DFT results

We ran GGA-PBEsol on the point defect Zn_{In} (site 1 of 2) in In₂Al₄N₅As (space group P3m1, trigonal) (site fraction 1/6) and found that its energy of substitution is -0.96 eV.
We ran GGA-PBEsol on the point defect N_{O} (next to 2 Cu) in Ba₂CuO₃ (space group Immm, orthorhombic) (site fraction 1/15) and found that its energy of substitution is 4.15 eV.
When the point defect Cd_{In} in antiperovskite Ni₃InN (site fraction 1/8) is calculated with DFT-LDA (remark: doubtful: it includes the strain energy of another functional's geometry), the energy of substitution is -0.05 eV.
When the point defect Au_{Pt} in Zr₂PtNi₂ (space group P4/mbm, tetragonal) (site fraction 1/6) is calculated with DFT-LDA (remark: doubtful: it includes the strain energy of another functional's geometry), the energy of substitution is 0.65 eV.
We ran GGA-PBEsol on the point defect Cd_{Ag} in SrLa₂Ag₂Al₇ (space group C2/m, monoclinic) (site fraction 1/6) and found that its energy of substitution is 0.27 eV.
When the point defect In_{Ga} in Sc₄Pt₃Ga (space group R3̄m, rhombohedral) (site fraction 1/4) is calculated with BEEF-vdW (remark: doubtful: it includes the strain energy of another functional's geometry), the energy of substitution is 0.57 eV.
When Ag substituting for Au (site 4 of 4) in Au9CuIn2 (space group P4/mmm) (1 in 18) is calculated with AM05 (remark: doubtful: it includes the strain energy of another functional's geometry), the energy of substitution is -0.01 eV.
When W substituting for Hf (6-fold site) in Hf3Co4Ge4 (space group C2/m) (1 in 9) is calculated with GGA-PBEsol, the energy of substitution is 2.71 eV.
We ran r2SCAN-L on the point defect Pb_{Sn} (next to 1 Ge and 3 Si) in ordered Si₀.₅Ge₀.₁₈₇₅Sn₀.₃₁₂₅ (space group P1, triclinic) (site fraction 1/10) (remark: doubtful: it includes the strain energy of another functional's geometry) and found that its energy of substitution is 0.66 eV.
We ran GGA-PBEsol on the point defect As_{O} (4-fold site) in alpha-zinc orthovanadate (site fraction 1/16) and found that its energy of substitution is 5.70 eV.
We ran PET-OMat-S (machine-learned potential) on the point defect Co_{Cu} (site 5 of 5) in PtCu₅ (space group Cm, monoclinic) (site fraction 1/30) and found that its energy of substitution is 0.62 eV.
When the point defect Ru_{Ge} in GeBi₄Te₇ (space group P3̄m1, trigonal) (site fraction 1/4) is calculated with rVV10, the energy of substitution is 1.24 eV.
When the point defect Mn_{Ti} (3-fold site) in Hf₂Ti₃N₄ (space group P3̄m1, trigonal) (site fraction 1/12) is calculated with SevenNet-0 (machine-learned potential), the energy of substitution is 1.85 eV.
When the point defect Ga_{Al} in NbCo₃Ni₃Al (space group Amm2, orthorhombic) (site fraction 1/4) is calculated with HSE06 hybrid DFT (remark: doubtful), the energy of substitution is 0.53 eV.
When the point defect Au_{Cu} in Ti₂CuH₂ (space group I4/mmm, tetragonal) (site fraction 1/5) is calculated with GGA-PBEsol, the energy of substitution is -0.63 eV.
When the point defect Zr_{La} in MgLa₂SnO₆ (space group R3̄, rhombohedral) (site fraction 1/6) is calculated with PET-OMat-S (machine-learned potential), the energy of substitution is 1.58 eV.